Computed values

We ran r2SCAN+rVV10 on a gain peak (mostly the C-H stretch of CH2 bonded to C and N; the lower in wavenumber of 2 such) in the infrared difference spectrum (after less before, reacting groups only, field normal to the surface, 20 cm-1 line width) of the step Si-H* + Hf(NEtMe)4 → Si-Hf(NEtMe)3* + HNEtMe on Si(111), with one H on each top Si atom (1.2 nm² cell) (remark: not checked against measurements; this method's intensities are noisy on Si and Ge, and weak ones by twofold or more; the product may have lower forms) and found that its IR intensity gain per cell, expressed as a single line of equal peak height is 130 km/mol.